DFT results

GAM gives a neutral Pt vacancy (site 3 of 3) in La2Pt4AlSi3 in C222 (30-atom cell, from the pure elements) (remark: doubtful: it includes the strain energy of another functional's geometry) an E_f of 3.42 eV.
MGGAC predicts that Zn replacing B (4-fold site) in α-potassium octahydridotriborate (8.33% Zn) has a total spin magnetic moment of the cell of 0.999 μ_B and a maximum local spin moment of 0.178 μ_B.
r2SCAN+rVV10 predicts that the (010) surface of Y2CoMnO6 in P21/c (5.6 Å film) has a total magnetic moment per atom of 0.60 μB per atom.
DFT-PBEsol predicts that Zr3Fe in Cmcm, #63 has a density of electronic states g(E) within roughly 0.4 eV on either side of the Fermi level of 1.228 states/eV per atom.
DFT-PBEsol predicts that the (11-20) surface of Ba2AuCu in R3m (11.4 Å film) has a density of electronic states g(E) within roughly 0.2 eV on either side of the Fermi level of 0.710 states/eV per atom.
SevenNet-l3i5 (machine-learned potential) gives a neutral Ni vacancy (VNi) in Fe7Ni in R-3m, #166 (supercell of 32 atoms, under iron-rich conditions) an E_f of 0.97 eV.
DFT-HSE06 predicts that a neutral O vacancy (VO) (next to 3 Sc and 1 Zn) in Sc4CdZnO8 in F-43m, #216 (28-atom host supercell) has a mean radial shift ⟨Δr⟩ of the defect's first neighbours (negative if inward) of -0.053 angstrom and a largest host-atom relaxation distance of 0.477 angstrom.
PBEsol+DMFT gives Y2Ni3ZnGa4 in P-4m2, #115 a largest screened d-shell local moment in the paramagnetic phase of 0.106 μ_B and a max. d-shell μ_inst of 1.013 μ_B.
PET-OMat-S (machine-learned potential) predicts that a Lu substitutional on Ag (LuAg) in chalcopyrite silver thioaluminate in I-42d, #122 (substituted fraction x = 1/8) has a substitution energy of -0.53 eV.
DFT-r2SCAN predicts that a Nb substitutional on Ni (NbNi) in Ti2Ni in Fd-3m, #227 (substituted fraction x = 1/8) has a lattice constant a of 11.37 angstrom, an average of the 12 shortest interatomic distances from the doping site of 2.759 angstrom and a change in average atomic volume of 3.236 %.
DFT-HSE06 gives Ga3AlN2As2 in Pm, #6 a density of electronic states g(E) within roughly 0.4 eV on either side of the Fermi level of 0.076 states/eV per atom.
DFT-r2SCAN predicts that ordered MgSe0.5S2.5 in C2/c, #15 has a density of electronic states g(E) within roughly 0.4 eV on either side of the Fermi level of 0.355 states/eV per atom.
DFT-r2SCAN gives the (10-10) Zr3FeAl3Si2 surface in P-62m, #189 (5.7 Å thick film) a density of electronic states g(E) within roughly 0.2 eV on either side of the Fermi level of 0.561 states/eV per atom.
DFT-PBEsol gives the (001) Ca2FeN2 surface in C2/m, #12 (11.2 Å thick film) (remark: not the ground state) a work function Φ of 1.67 eV.
DFT-r2SCAN gives a neutral F vacancy (Vac(F)) in vanadium(III) oxyfluoride in P4_12_12, #92 (24-atom host supercell) a total spin magnetic moment of the cell of 17 μ_B and a maximum local spin moment of 1.748 μ_B.
DFT-r2SCAN gives Mn2CoAl2B2 in Cmmm, #65 a volume of 9.6 Å³ per atom.
DFT-r2SCAN predicts that the (100) HfPd2Cu surface in Pmmn, #59 (6.8 Å thick film) has an average distance from each atom to its closest neighbor of 2.697 angstrom, a separation of the film's two opposite outermost atomic planes of 4.530 angstrom and a shortest interatomic contact of 2.677 angstrom.
r2SCAN+D3(BJ)+SOC gives the (0001) Pt3Sn surface in P6_3/mmc, #194 (6.9 Å thick film) a density of electronic states g(E) within roughly 0.2 eV on either side of the Fermi level of 0.810 states/eV per atom.
BEEF-vdW predicts that the (11-20) surface of Ba2AuP in R3m (9.1 Å film) has an electron affinity (EA) of 2.47 eV.
DFT-PBEsol gives a neutral Cd vacancy (VCd) (site 1 of 3) in ordered CdS0.8Se0.2 in R-3m, #166 (30-atom host supercell, chemical potentials taken from the elemental phases) an E_f of 2.43 eV.
DFT-r2SCAN predicts that a Sc substitutional on Ge (ScGe) in MnGaGe in P4/nmm, #129 (substituted fraction x = 1/8) has a density of electronic states g(E) within roughly 0.4 eV on either side of the Fermi level of 0.486 states/eV per atom, a spin polarization P close to the Fermi level of -21.98 %, a total spin magnetic moment of the cell of 25.19 μ_B and a maximum local spin moment of 3.430 μ_B.
DFT (LDA) predicts that Se substituting for O in AgAlO2 in P63/mmc (1 in 16) (remark: doubtful: it includes the strain energy of another functional's geometry) has a substitution energy of 5.87 eV.
PET-OMat-S (machine-learned potential) gives a neutral Ir antisite on the Y site (IrY) in YScIrNi in F-43m, #216 (32-atom host supercell, chemical potentials taken from the elemental phases) an E_f of 1.90 eV.
DFT-r2SCAN gives a Sc substitutional on As (ScAs) in Cu3AsS4 in P-43m, #215 (substituted fraction x = 1/4) a density of electronic states g(E) within roughly 0.4 eV on either side of the Fermi level of 0.455 states/eV per atom.
DFT-HSE06 gives the (100) Ba2ZnBi2 surface in Cmc2_1, #36 (4.9 Å thick film) an ionisation energy of 2.98 eV.
DFT-r2SCAN gives a Ga substitutional on Al (GaAl) in Fe2Al3Si in Fd-3m, #227 (substituted fraction x = 1/12) a substitution energy of 0.48 eV.
DFT-PBEsol gives Ga substituting for Hg (site 1 of 2) in MgCd3Hg2Te6 in P1 (1 in 4) a substitution energy of 0.29 eV.
DFT-HSE06 gives a neutral Ag interstitial in CsAg3Br6 in P1 (30-atom cell) a calculated largest spacing between adjacent energy levels near the Fermi level of 2.468 eV.
DFT-PBEsol predicts that a slab model of the (010) surface of AlCu (roughly 8 angstroms thick, using the ordered phase's crystallographic axes, outermost aluminum atoms replaced by tin) has a calculated band gap Eg of 0.00 eV.
DFT-r2SCAN predicts that a neutral Au vacancy (12-fold site) in PtAu3In2 in C2/m (36-atom cell) has a density of electronic states g(E) within roughly 0.4 eV on either side of the Fermi level of 0.322 states/eV per atom.
DFT-PBEsol predicts that a neutral Co vacancy (next to 2 Co, 6 Ru, 2 Ti and 2 W) in TiWRu3Co3 in P-4m2 (32-atom cell) has a density of electronic states g(E) within roughly 0.4 eV on either side of the Fermi level of 1.104 states/eV per atom.
PET-OMat-S (machine-learned potential) predicts that a neutral Ga vacancy (VGa) (site 2 of 4) in Ga4Al3N5P2 in Cm, #8 (28-atom host supercell, chemical potentials taken from the elemental phases) has an E_f of 5.44 eV.